Calculated properties

compound	space group	case	method	remark	result
HfZrO4	Pc	N on O's site next to Sr on Hf's site, polar orthorhombic phase, Hf and Zr in alternate (001) planes, charge +1, on the O site with 2 Hf at 2.04 to 2.13 Å and 1 Zr at 2.17 Å, atom: Sr with 7 O at 2.27 to 2.81 Å and 1 N at 2.41 Å, part of the defect	PBEsol ΔSCF on r²SCAN geometries	such values missed their lab check, which had only other elements	Sr 3d binding energy minus that of strontium substituting for hafnium in charge state -2 1.14 eV
monoclinic ZrO2	P21/c	Nb on Zr's site next to Sr on Zr's site, charge -1, atom: Sr with 7 O at 2.28 to 2.45 Å, part of the defect	HSE06 ΔSCF on r²SCAN geometries	such values missed their lab check, which had only other elements	Sr 3d binding energy minus that of strontium substituting for zirconium in charge state -2 0.28 eV